Calculated properties

With BLYP, we obtain for the rhombohedral CaMgAu2(11-20) surface in R-3m (t_film = 11.6 Å) an average DOS within approximately ±0.2 eV of the Fermi level of 0.378 states/eV per atom.
Calculations on the (110) surface of Ag4Al in I4/m (13.5 Å film) with DFT-HSE06 (remark: doubtful: it includes the strain energy of another functional's geometry) yield a surface energy per unit area of 1.03 J m-2.
With DFT (LDA), we obtain for Fe_Mn in cubic TiMoMn4 in F-43m (1 of 16 replaced) (remark: doubtful: it includes the strain energy of another functional's geometry) a substitution energy of 0.04 eV.
Calculations on the tetragonal HfZr5Ru4(110) surface in P4/mmm (t_film = 9.1 Å) with DFT-PBEsol yield an average DOS within approximately ±0.2 eV of the Fermi level of 0.774 states/eV per atom.
With PET-OMat-S (machine-learned potential), we obtain for V_Cu⁰ (site 2 of 2) in trigonal PtCuAl in P-3m1 (supercell size: 36 atoms, reference: pure elements) a formation energy of 0.20 eV.
Calculations on Ta4Nb4Cr12Co3Ni in C2/m with SevenNet-l3i5 (machine-learned potential) yield a heat of formation of -0.17 eV/atom.
With DFT-r2SCAN, we obtain for Na2LaBiTe4 in P2/m a cell parameter a of 7.915 Å, a unit-cell parameter b of 4.568 Å and a c lattice constant of 7.976 Å.
With DFT-PBEsol, we obtain for a slab model of the (110) surface of RhPt2Ni2Al5 (≈8-Å-thick layer with the outermost Pt substituted by Ir, indices in the ordered crystal's lattice basis) an electron work function of 4.85 eV.
Calculations on the (001) surface of Zr2CuSi4 in Cmcm (9.2 Å film) with DFT-HSE06 yield an electron work function of 4.41 eV.
Calculations on Ga_Li⁰ (site 2 of 2) in tetragonal Li2InGaTe4 in I-4 (supercell size: 40 atoms, reference: pure elements) with DFT (LDA) (remark: doubtful: it includes the strain energy of another functional's geometry) yield a formation energy of 2.31 eV.
With DFT-PBEsol, we obtain for the (11-20) surface of NiNbP2 in P63/mmc (8.4 Å film) an electron work function of 4.52 eV.
With DFT-r2SCAN, we obtain for monoclinic Cu3AgIn4Te8 in Cm a mean atomic volume of 31.4 Å3/atom.
With vdW-DF3-opt2, we obtain for tetragonal CsHBr2 in I4/mcm a mean atomic volume of 33.3 Å3/atom.
With DFT-HSE06, we obtain for rhombohedral YCd2BiO6 in R3 a computed electronic gap between occupied and empty levels of 2.580 eV.
Calculations on monoclinic BiSbSTe2 in Cm with PET-OMAD-S+D3(BJ) (machine-learned potential) yield a G_VRH of 21.92 GPa, an aggregate Young's modulus Y (VRH) of 56.95 GPa and a VRH Poisson's ratio of 0.299.
With DFT-r2SCAN, we obtain for C_i⁰ in trigonal ScMnGe in P31m (27-atom simulation cell) a maximum host-atom displacement of 0.203 Å.